Simulation summary

Compound  Symmetry  System  Method  Remark  Result
Mg$_{10}$Zn$_{3}$Ga$_{3}$  P$\bar{6}$2m  substitutional Sn on the Mg site (SnMg) (next to 3 Ga, 2 Mg and 3 Zn), 1/20 substitution  HSE06  doubtful  density of states within about 0.4 eV of the Fermi level 0.305 states/eV per atom
ordered Mo$_{0.75}$W$_{0.25}$Au$_{2}$  Imm2  -  r2SCAN  -  density of states within about 0.4 eV of the Fermi level 0.759 states/eV per atom; energy of mixing from MoAu2 and WAu2 in the Cmcm structure -1.023 meV/atom
CuSn$_{4}$  Ccce  -  revTPSS  -  density of states within about 0.4 eV of the Fermi level 0.437 states/eV per atom
BaInBi$_{4}$  F$\bar{4}$3m  substitutional Sb on the Bi site (SbBi), 25% Sb-doped  vdW-DF-cx  -  density of states within about 0.4 eV of the Fermi level 0.482 states/eV per atom
CrMnFeGa  F$\bar{4}$3m  neutral H in an interstitial position (H$_{i}$), 32-atom supercell  HSE06  -  density of states within about 0.4 eV of the Fermi level 0.350 states/eV per atom
SrMgTiPt$_{2}$  I$\bar{4}$m2  substitutional Cd on the Mg site (CdMg), 1/5 substitution  r²SCAN+D3(BJ)-ATM  -  density of states within about 0.4 eV of the Fermi level 0.835 states/eV per atom
ZrPd$_{6}$Zn  P4/mmm  neutral Pd antisite on the Zn site (PdZn), 32-atom supercell  HSE06  -  density of states within about 0.4 eV of the Fermi level 0.402 states/eV per atom
Sc$_{6}$As$_{3}$PS$_{2}$  C2/m  -  HSE06  -  density of states within about 0.4 eV of the Fermi level 0.246 states/eV per atom
Be12Mo  I4/mmm  neutral Mo-on-Be antisite (12-fold site), 52-atom cell  HSE06  -  density of states within about 0.4 eV of the Fermi level 0.169 states/eV per atom
Hf$_{2}$Zr$_{2}$S$_{5}$Te$_{3}$  P1  neutral Te antisite on the S site (TeS) (site 4 of 5), 24-atom supercell  LDA  -  density of states within about 0.4 eV of the Fermi level 0.217 states/eV per atom
Sc$_{4}$Co$_{3}$Zn  P4/mmm  -  r²SCAN+rVV10  -  density of states within about 0.4 eV of the Fermi level 0.507 states/eV per atom; spin polarisation near the Fermi level 16.12 %; largest spin moment on one atom 1.189 μB
Pt$_{2}$Ag$_{3}$  R$\bar{3}$m  substitutional Cd on the Ag site (CdAg) (next to 6 Ag and 6 Pt), 1/21 substitution  r2SCAN  -  density of states within about 0.4 eV of the Fermi level 0.371 states/eV per atom
AlB$_{2}$  P6/mmm  substitutional Mo on the Al site (MoAl), 1/24 substitution  r2SCAN  doubtful  density of states within about 0.4 eV of the Fermi level 0.126 states/eV per atom
Ta$_{3}$Mo$_{3}$Al$_{2}$C$_{4}$  P$\bar{3}$m1  neutral missing Ta atom (VTa) (3-fold site), 48-atom supercell  r2SCAN  doubtful: the cells may differ in a second way, such as a distortion that only some of them made, so their differences needn't come from the stated change  density of states within about 0.4 eV of the Fermi level 0.416 states/eV per atom
WTiMo2S8  Imm2  neutral S-on-Mo antisite, 24-atom cell  r²SCAN+D3(BJ)  -  density of states within about 0.4 eV of the Fermi level 0.366 states/eV per atom
MoRh$_{2}$  Pnma  substitutional Fe on the Rh site (FeRh) (site 1 of 2), 1/16 substitution  HSEsol  -  density of states within about 0.4 eV of the Fermi level 0.413 states/eV per atom
TiNi$_{2}$Si$_{2}$  I4/mmm  substitutional Al on the Si site (AlSi), 10% Al-doped  HSE12  -  density of states within about 0.4 eV of the Fermi level 0.455 states/eV per atom
LaCuO3  R-3c  Zr substituting for Cu, 1 in 8  r2SCAN  doubtful: a missing or small moment may come from starting with too little spin, or none  density of states within about 0.4 eV of the Fermi level 0.244 states/eV per atom
Sc$_{2}$AuAg$_{3}$  P4mm  substitutional In on the Ag site (InAg) (next to 5 Ag and 5 Sc), 1/12 substitution  PBEsol  -  density of states within about 0.4 eV of the Fermi level 0.346 states/eV per atom
ordered Sr$_{0.5}$Ca$_{0.5}$Bi$_{3}$  P4/mmm  substitutional La on the Sr site (LaSr), 1/4 substitution  r²SCAN+rVV10  doubtful  density of states within about 0.4 eV of the Fermi level 0.535 states/eV per atom
Pd$_{8}$Cu$_{3}$  C2/m  substitutional Co on the Cu site (CoCu) (next to 1 Cu and 11 Pd), 1/9 substitution  MS-PBEl  -  density of states within about 0.4 eV of the Fermi level 1.080 states/eV per atom; spin polarisation near the Fermi level -11.91 %; net spin moment of the cell 6.72 μB; largest spin moment on one atom 2.329 μB
Co$_{4}$Ga$_{3}$Sn  R$\bar{3}$m  substitutional Sb on the Sn site (SbSn), 1/4 substitution  LDA  -  density of states within about 0.4 eV of the Fermi level 0.691 states/eV per atom; spin polarisation near the Fermi level 2.16 %; largest spin moment on one atom 0.490 μB
PdNiCu  I4mm  neutral Cu antisite on the Ni site (CuNi), 27-atom supercell  r2SCAN  -  density of states within about 0.4 eV of the Fermi level 0.863 states/eV per atom; spin polarisation near the Fermi level -57.81 %; largest spin moment on one atom 0.738 μB
MnFeCoNi  I$\bar{4}$m2  neutral C in an interstitial position (C$_{i}$), 32-atom supercell  PBEsol  -  density of states within about 0.4 eV of the Fermi level 1.286 states/eV per atom; spin polarisation near the Fermi level 22.85 %; net spin moment of the cell 29.75 μB; largest spin moment on one atom 1.877 μB